HSE06 run on nitrogen vacancy (V_N) in the vicinity of the Si₃N₄/Si(111) interface, 0.8 Å from interface 1 in a-Si₃N₄, coordinated by 3 Si (remark: one site in one model; a metastable level; this method missed its lab check) finished: defect level (0/-1) above EV of silicon = 0.98 eV, (0/-1) charge transition level below the CBM of Si = 0.15 eV, Et − Ev (0/-1), a-Si₃N₄ = 2.47 eV, thermodynamic transition level (0/-1), energy below the conduction band minimum of amorphous Si₃N₄ = 1.98 eV
HSE06 run on interstitial C near the interface of SiO2 on Si(001) (model 2), 1.3 Å into the Si from interface 1, bonded to 3 Si at charge +1, bonded to 3 Si at charge -2 (remark: one site in one model; one charge is only metastable; this method missed its lab check) finished: defect level (0/-1) above EV of silicon = 1.46 eV, (0/-1) charge transition level below the CBM of Si = -0.33 eV, Et − Ev (0/-1), a-SiO₂ = 5.22 eV, thermodynamic transition level (0/-1), energy below the conduction band minimum of amorphous SiO₂ = 2.25 eV